Simulation summary

CaCu3O4(110) slab (#223), outermost layer half a plane of CuO2, subsurface Cu by r2SCAN meta-GGA → surface energy 1.34 J/m²
CuAlCOCl4(001) slab (#2), outermost layer 2 Cl, subsurface CuAlCO by r2SCAN+rVV10 → surface energy 0.10 J/m²
CuTe2 (Pa-3), (210) surface, ending in half a plane of Cu over 2 Te by r2SCAN meta-GGA → surface energy 0.33 J/m²
CsSmS2(0001) slab (#166), outermost layer half a plane of Cs, subsurface S by r2SCAN+rVV10 → surface energy 0.54 J/m²
CrMoO4F(001) slab (#129), outermost layer CrO4F, subsurface 2 Mo by r2SCAN+U → surface energy 0.41 J/m²
layered perovskite Sr2TiO4(110) slab, outermost layer half a plane of O, subsurface Sr2TiO2 by r2SCAN meta-GGA → surface energy 1.03 J/m²
EuSn(001) slab (#63), outermost layer EuSn, subsurface EuSn by r2SCAN meta-GGA → surface energy 0.73 J/m²
BiTe2Br4(01-1) slab (#2), outermost layer 2 Br, subsurface TeBr2 by r2SCAN+rVV10 → surface energy 0.15 J/m²
ZrVP (Pnma), (100) surface, ending in Zr over V by r2SCAN meta-GGA → surface energy 2.95 J/m²
MnP2O7(010) slab (#14), outermost layer O, subsurface O by r2SCAN+U → surface energy 1.24 J/m²
Sc4RuPt3(001) slab (#123), outermost layer half a plane of Pt, subsurface Sc, Pt, Sc and Ru by r2SCAN meta-GGA → surface energy 1.79 J/m²
CsCl-type LiHg (Pm-3m), (110) surface, ending in LiHg over LiHg by r2SCAN meta-GGA → surface energy 0.57 J/m²
Ag2GeTe3(100) slab (#36), outermost layer AgTe, subsurface GeTe by r2SCAN+rVV10 → surface energy 0.28 J/m²
La2NiRuO6(10-1) slab (#14), outermost layer 2 O, subsurface O by r2SCAN meta-GGA → surface energy 1.37 J/m²
rhombohedral LaCrO3(11-20) slab, outermost layer 2 O, subsurface O by r2SCAN+U → surface energy 1.50 J/m²
KCu4As2(0001) slab (#166), outermost layer half a plane of K, subsurface As by r2SCAN meta-GGA → surface energy 0.51 J/m²
URh2Ge2(001) slab (#139), outermost layer half a plane of U, subsurface Ge by r2SCAN meta-GGA → surface energy 1.31 J/m²
CoMnO3 (R-3), (10-14) surface, ending in O over 2 O by r2SCAN+U → surface energy 1.34 J/m²
CuScW2O8(010) slab (#2), outermost layer half a plane of Cu, subsurface O by r2SCAN meta-GGA → surface energy 0.52 J/m²
body-centered cubic Mg(110) slab, outermost layer Mg, subsurface Mg by r2SCAN meta-GGA → surface energy 0.65 J/m² [experiment: Mg (P63/mmc): mean surface energy = 0.79 J/m²]
AuSn3Se2(101) slab (#139), outermost layer half a plane of Sn, subsurface Se, Sn and Au by r2SCAN+rVV10 → surface energy 0.49 J/m²
Sr3SiO5(100) slab (#140), outermost layer Sr, subsurface 2 O by r2SCAN meta-GGA → surface energy 1.08 J/m²
Ca4Mg3Ag (P4/mmm), (100) surface, ending in half a plane of Ca over Mg3Ag by r2SCAN meta-GGA → surface energy 0.80 J/m²
DyCu2Ge2(101) slab (#139), outermost layer half a plane of Dy, subsurface Cu by r2SCAN meta-GGA → surface energy 1.42 J/m²